Calculations on a recoiling Ge atom in germanium (space group Fd-3m) (primary knock-on atom with 4 bonds to Ge, directed along [-0.04 -0.73 1], 35° from head-on with a bonded neighbor, aimed 0.6 Å wide of the Ge atom 4.0 Å ahead, 144-atom system at 0 K) with r2SCAN molecular dynamics (remark: not checked against measurements; from the kinematics of one head-on collision with a free atom) yield a lowest Xe ion impact energy that can deliver the threshold recoil for any residual damage of 53.5 eV and a minimum electron kinetic energy to reach the recoil threshold for any residual lattice damage of 875 keV.

With r2SCAN molecular dynamics, we obtain for a recoiling C atom in carbon (space group Fd-3m) (PKA bonded to 4 C, 184-atom supercell, T = 0 K, recoil about 3° off [111] and 3° from the direction to a bonded neighbor, impact parameter 0.1 Å with the C atom 1.5 Å ahead) (remark: not checked against measurements; from the kinematics of one head-on collision with a free atom) a lowest Xe ion impact energy that can deliver the threshold recoil for any residual damage of 111 eV and a minimum electron kinetic energy to reach the recoil threshold for any residual lattice damage of 162 keV.

With r2SCAN molecular dynamics, we obtain for a recoiling Si atom in Si (space group Fd-3m) (bonded to 4 Si, 144-atom cell at 0 K, kicked along [0.69 1 -0.38], 54° from pointing at a bonded neighbour, on a line that passes 1.2 Å from the Si atom 4.3 Å ahead) (remark: not checked against measurements; may be too low, as the damage wasn't relaxed; from the kinematics of one head-on collision with a free atom) a lowest Xe ion impact energy that can deliver the threshold recoil for any residual damage of 19.6 eV and a minimum electron kinetic energy to reach the recoil threshold for any residual lattice damage of 129 keV.

With r2SCAN molecular dynamics, we obtain for a recoiling O atom in hafnium dioxide (monoclinic baddeleyite structure, axes a < b < c, β = 99°, bonded to 4 Hf, 192-atom cell at 0 K, kicked along [0.99 -1 -0.94], 71° from pointing at a bonded neighbour, on a line that passes 0.1 Å from the O atom 3.6 Å ahead) (remark: this method missed its lab check in oxides; may be off, as a trajectory didn't conserve energy well; from the kinematics of one head-on collision with a free atom) a lowest Xe ion impact energy that can deliver the threshold recoil for any residual damage of 35.4 eV and a minimum electron kinetic energy to reach the recoil threshold for any residual lattice damage of 91.7 keV.